Computed values

orthorhombic AgBaO2 (Cmcm, #63) by r2SCAN -> Ag-4d N(E_F) per eV per Ag atom 0.23, Ba-5d N(E_F) per eV per Ba atom 0.018, O-2p N(E_F) per eV per O atom 0.17